## Ga-Zn-O in the amorphous phase (Ga:Zn at. ratio 5:1), O vacancy holding one H (charge 0; as H on metal; the missing O was bonded to 3 Ga; nearest metals Ga at 1.6 Å, Ga at 1.7 Å, Ga at 2.3 Å, Ga at 3.3 Å and Ga at 3.4 Å)
HSE06 on r²SCAN geometries results
remark: not checked against measurements; a learned potential made the glass; this form is never the stable one in HSE06
In, Ga and H hyperfine-induced ESR width (SD of the full spectrum about its centre): 103.9 mT
second-moment width √M2 of the full In, Ga and H ESR hyperfine envelope omitting the nucleus with the largest share of M2: 11.6 mT
spin PR (fraction of the ~170-atom supercell): 0.034

## In-Ga-O in the amorphous phase (In:Ga at. ratio 1:1), O vacancy holding one H (charge 0; as H on metal; the missing O was bonded to 1 In and 2 Ga; nearest metals In at 2.1 Å, Ga at 2.1 Å, Ga at 2.2 Å, Ga at 3.1 Å and In at 3.4 Å)
LAK on r²SCAN geometries results
remark: not checked against measurements; a learned potential made the glass; this form is never the stable one in HSE06
In, Ga and H hyperfine-induced ESR width (SD of the full spectrum about its centre): 628.2 mT
second-moment width √M2 of the full In, Ga and H ESR hyperfine envelope omitting the nucleus with the largest share of M2: 15.5 mT
spin PR (fraction of the ~180-atom supercell): 0.026

## low-density amorphous structure of InGaZnO4 at 5.53 grams per cubic centimetre, O vacancy with one H 2.4 Å away (charge 0; as H on metal; the missing O was bonded to 2 In and 1 Zn; the metals nearest to the vacant site are In at 1.9 Å, In at 2.3 Å, Zn at 2.4 Å, In at 3.2 Å and Zn at 3.3 Å)
LAK on r²SCAN geometries results
remark: not checked against measurements; a learned potential made the glass; this form is never the stable one in HSE06
In, Ga and H hyperfine-induced ESR width (SD of the full spectrum about its centre): 496.3 mT
second-moment width √M2 of the full In, Ga and H ESR hyperfine envelope omitting the nucleus with the largest share of M2: 27.1 mT
spin PR (fraction of the ~170-atom supercell): 0.029

## Ga-Zn-O in the amorphous phase (Ga:Zn at. ratio 1:2), O vacancy holding one H (charge 0; as H on metal; the missing O was bonded to 3 Ga; nearest metals Ga at 1.7 Å, Ga at 1.9 Å, Ga at 2.3 Å, Zn at 3.4 Å and Zn at 3.7 Å)
DFT (r2SCAN) results
remark: not checked against measurements; a learned potential made the glass; it may ionize in a larger cell; this form is never the stable one in HSE06
In, Ga and H hyperfine-induced ESR width (SD of the full spectrum about its centre): 122.5 mT
second-moment width √M2 of the full In, Ga and H ESR hyperfine envelope omitting the nucleus with the largest share of M2: 11.7 mT
spin PR (fraction of the ~160-atom supercell): 0.035

## a-InGaZnO (In:Ga:Zn = 3:2:1), O vacancy holding one H (charge 0; as H on metal; the missing O was bonded to 4 In; nearest metals In at 2.1 Å, In at 2.1 Å, In at 2.1 Å, In at 2.6 Å and In at 2.9 Å)
DFT (r2SCAN) results
remark: not checked against measurements; a learned potential made the glass; it may ionize in a larger cell; this form is never the stable one in HSE06
In, Ga and H hyperfine-induced ESR width (SD of the full spectrum about its centre): 345.2 mT
second-moment width √M2 of the full In, Ga and H ESR hyperfine envelope omitting the nucleus with the largest share of M2: 197.9 mT
spin PR (fraction of the ~170-atom supercell): 0.048

## In-Ga-O in the amorphous phase (In:Ga at. ratio 3:1), O vacancy with one H 3.9 Å away (charge 0; as H on metal; the missing O was bonded to 1 In and 2 Ga; the metals nearest to the vacant site are Ga at 1.4 Å, In at 2.2 Å, In at 2.5 Å, In at 2.6 Å and In at 3.6 Å)
DFT (r2SCAN) results
remark: not checked against measurements; a learned potential made the glass; this form is never the stable one in HSE06
In, Ga and H hyperfine-induced ESR width (SD of the full spectrum about its centre): 70.5 mT
second-moment width √M2 of the full In, Ga and H ESR hyperfine envelope omitting the nucleus with the largest share of M2: 52.7 mT
spin PR (fraction of the ~180-atom supercell): 0.053

## Ga-Zn-O in the amorphous phase (Ga:Zn at. ratio 2:1), O vacancy holding one H (charge 0; as H on metal; the missing O was bonded to 2 Ga and 1 Zn; nearest metals Zn at 1.7 Å, Ga at 1.8 Å, Ga at 2.2 Å, Zn at 3.8 Å and Zn at 3.8 Å)
DFT (r2SCAN) results
remark: not checked against measurements; a learned potential made the glass; the structure isn't a minimum in HSE06; it may ionize in a larger cell; this form is never the stable one in HSE06
In, Ga and H hyperfine-induced ESR width (SD of the full spectrum about its centre): 127.0 mT
second-moment width √M2 of the full In, Ga and H ESR hyperfine envelope omitting the nucleus with the largest share of M2: 9.5 mT
spin PR (fraction of the ~170-atom supercell): 0.030

## In-Zn-O in the amorphous phase (In:Zn at. ratio 1:1), O vacancy holding one H (charge 0; as H on metal; the missing O was bonded to 3 In; nearest metals In at 2.0 Å, In at 2.3 Å, Zn at 2.8 Å, In at 2.8 Å and Zn at 3.2 Å)
LAK on r²SCAN geometries results
remark: not checked against measurements; a learned potential made the glass; it may ionize in a larger cell; this form is never the stable one in HSE06
In, Ga and H hyperfine-induced ESR width (SD of the full spectrum about its centre): 313.1 mT
second-moment width √M2 of the full In, Ga and H ESR hyperfine envelope omitting the nucleus with the largest share of M2: 12.6 mT
spin PR (fraction of the ~160-atom supercell): 0.050

## a-InGaZnO (In:Ga:Zn = 1:2:1), O vacancy holding one H (charge 0; as H on metal; the missing O was bonded to 1 In, 2 Ga and 1 Zn; nearest metals Ga at 1.8 Å, In at 1.9 Å, Zn at 2.6 Å, Ga at 2.6 Å and In at 3.6 Å)
LAK on r²SCAN geometries results
remark: not checked against measurements; a learned potential made the glass; this form is never the stable one in HSE06
In, Ga and H hyperfine-induced ESR width (SD of the full spectrum about its centre): 126.3 mT
second-moment width √M2 of the full In, Ga and H ESR hyperfine envelope omitting the nucleus with the largest share of M2: 70.9 mT
spin PR (fraction of the ~170-atom supercell): 0.046

## In-Zn-O in the amorphous phase (In:Zn at. ratio 1:2), O vacancy with one H 3.9 Å away (charge 0; as H on metal; the missing O was bonded to 1 In and 3 Zn; the metals nearest to the vacant site are In at 1.9 Å, Zn at 1.9 Å, In at 2.4 Å, In at 2.6 Å and Zn at 3.2 Å)
LAK on r²SCAN geometries results
remark: not checked against measurements; a learned potential made the glass; it may ionize in a larger cell; this form is never the stable one in HSE06
In, Ga and H hyperfine-induced ESR width (SD of the full spectrum about its centre): 178.5 mT
second-moment width √M2 of the full In, Ga and H ESR hyperfine envelope omitting the nucleus with the largest share of M2: 5.3 mT
spin PR (fraction of the ~160-atom supercell): 0.072

## amorphous In-Ga-Zn oxide (In:Ga:Zn = 1:1:4), O vacancy holding one H (charge 0; as H on metal; the missing O was bonded to 1 Ga and 2 Zn; nearest metals Ga at 1.9 Å, Zn at 2.0 Å, Zn at 2.3 Å, In at 2.8 Å and Zn at 3.5 Å)
LAK on r²SCAN geometries results
remark: not checked against measurements; a learned potential made the glass; it may ionize in a larger cell; this form is never the stable one in HSE06
In, Ga and H hyperfine-induced ESR width (SD of the full spectrum about its centre): 513.0 mT
second-moment width √M2 of the full In, Ga and H ESR hyperfine envelope omitting the nucleus with the largest share of M2: 5.3 mT
spin PR (fraction of the ~160-atom supercell): 0.033

## a-InGaZnO (In:Ga:Zn = 2:3:1), O vacancy holding one H (charge 0; as H on metal; the missing O was bonded to 2 In and 2 Ga; nearest metals Ga at 2.0 Å, In at 2.1 Å, Ga at 2.2 Å, In at 2.2 Å and Zn at 3.4 Å)
HSE06 on r²SCAN geometries results
remark: not checked against measurements; a learned potential made the glass; it may ionize in a larger cell; this form is never the stable one in HSE06
In, Ga and H hyperfine-induced ESR width (SD of the full spectrum about its centre): 426.7 mT
second-moment width √M2 of the full In, Ga and H ESR hyperfine envelope omitting the nucleus with the largest share of M2: 85.2 mT
spin PR (fraction of the ~170-atom supercell): 0.038